Simulation summary

## ordered Zr<sub>0.5</sub>Ti<sub>0.5</sub>O<sub>2</sub> [P2<sub>1</sub>2<sub>1</sub>2, orthorhombic]
SevenNet-l3i5 (machine-learned potential) results
enthalpy of formation: -3.1 eV per atom
experimental value: ZrTiO4 (Pbcn): formation enthalpy -2024.1 kJ/mol (298 K)

## HfZrN2 [C2/m], C2/m order
PBEsol results
enthalpy of formation: -2.0 eV per atom

## B1 rubidium chloride
LAK results
enthalpy of formation: -2.3 eV per atom
experimental value: formation enthalpy -103.4 kcal/mol (298 K)

## ordered Cd<sub>0.2</sub>Zn<sub>0.8</sub>S [I-4m2, tetragonal]
PBE+D3 results
remark: doubtful: it includes the strain energy of another functional's geometry
enthalpy of formation: -0.9 eV per atom

## ordered Sn<sub>0.125</sub>Si<sub>0.375</sub>Ge<sub>0.5</sub> [P-43m, cubic]
MACE-MPA-0 (machine-learned potential) results
enthalpy of formation: 0.1 eV per atom

## In8P5As2Sb [R3m]
r2SCAN results
remark: doubtful: it includes the strain energy of another functional's geometry
enthalpy of formation: -0.3 eV per atom

## Hf<sub>3</sub>GeO<sub>8</sub> [Cm, monoclinic]
optB88-vdW results
remark: doubtful: it includes the strain energy of another functional's geometry
enthalpy of formation: -3.2 eV per atom

## GeSb2Se2Te2 [Imm2]
LDA results
enthalpy of formation: 0.0 eV per atom

## CuVS<sub>2</sub> [P-3m1, trigonal]
LDA results
remark: not the ground state; doubtful: it includes the strain energy of another functional's geometry
enthalpy of formation: -0.7 eV per atom

## LaMnSi [P4/nmm, tetragonal], spins ferromagnetic
PBEsol results
enthalpy of formation: -0.5 eV per atom

## LiInSe2 [I4/mcm]
PET-OMAD-S (machine-learned potential) results
enthalpy of formation: -0.7 eV per atom

## PbSb2S2Te2 [R-3m]
LDA results
enthalpy of formation: -0.4 eV per atom

## Sn3SSeTe [Imm2, orthorhombic]
PBEsol results
enthalpy of formation: -0.4 eV per atom

## HfTiCr2N4 [P2/m]
MACE-MPA-0 (machine-learned potential) results
enthalpy of formation: -1.1 eV per atom

## NaScZr2O6 [I-42m]
BLYP results
remark: doubtful: it includes the strain energy of another functional's geometry
enthalpy of formation: -3.3 eV per atom

## NbMo<sub>2</sub>Si<sub>6</sub> [C222, orthorhombic]
BLYP results
remark: doubtful: it includes the strain energy of another functional's geometry
enthalpy of formation: -0.1 eV per atom

## Pb<sub>3</sub>S<sub>2</sub>Se [P-3m1, trigonal]
SCAN results
remark: doubtful: it includes the strain energy of another functional's geometry
enthalpy of formation: -0.6 eV per atom

## kyanite (Al<sub>2</sub>SiO<sub>5</sub>)
PBE+D3(BJ) results
remark: doubtful: it includes the strain energy of another functional's geometry
enthalpy of formation: -3.0 eV per atom
experimental value: formation enthalpy -618.7 kcal/mol (kyanite, 298 K)

## NbMoS<sub>3</sub>Se [P3m1, trigonal]
r2SCAN results
remark: doubtful: it includes the strain energy of another functional's geometry
enthalpy of formation: -1.0 eV per atom

## In<sub>5</sub>PAs<sub>3</sub>Sb [Cm, monoclinic]
LAK results
remark: doubtful: it includes the strain energy of another functional's geometry
enthalpy of formation: -0.4 eV per atom

## WRu2 [Fd-3m]
PET-OMAD-S (machine-learned potential) results
enthalpy of formation: 0.4 eV per atom

## CdZn5Te6 [C222]
PBE results
remark: doubtful: it includes the strain energy of another functional's geometry
enthalpy of formation: -0.3 eV per atom

## Li2TaNbO6 [P4/m]
PW91 results
remark: doubtful: it includes the strain energy of another functional's geometry
enthalpy of formation: -2.6 eV per atom

## Pb<sub>4</sub>Sn<sub>3</sub>Se<sub>7</sub> [R-3m, rhombohedral], R-3m order with 43% unlike pairs
LDA results
enthalpy of formation: -0.5 eV per atom

## silica [I4<sub>1</sub>/amd, tetragonal]
PBE results
enthalpy of formation: -2.6 eV per atom
experimental value: SiO2 (cristobalite): formation enthalpy -909.5 kJ/mol (298 K, marked uncertain)

## CoCu [I41/amd]
PBEsol results
remark: doubtful: it includes the strain energy of another functional's geometry
enthalpy of formation: 0.2 eV per atom

## Li2AgSn [Fm-3m]
PET-OMAD-S (machine-learned potential) results
enthalpy of formation: -0.3 eV per atom

## ordered Hf<sub>0.75</sub>Zr<sub>0.25</sub>Se<sub>2</sub> [Pmm2, orthorhombic]
PBE results
enthalpy of formation: -1.0 eV per atom

## NbAlN<sub>2</sub> [P3m1, trigonal]
PET-OMat-S (machine-learned potential) results
enthalpy of formation: -0.9 eV per atom

## Cs<sub>2</sub>InScBrCl<sub>5</sub> [I4mm, tetragonal]
PBE results
enthalpy of formation: -1.9 eV per atom

## SbInS<sub>2</sub> [P-6m2, hexagonal]
PBEsol results
enthalpy of formation: -0.1 eV per atom

## C36 TaCo2 [P63/mmc]
r2SCAN results
remark: doubtful: it includes the strain energy of another functional's geometry
enthalpy of formation: -0.1 eV per atom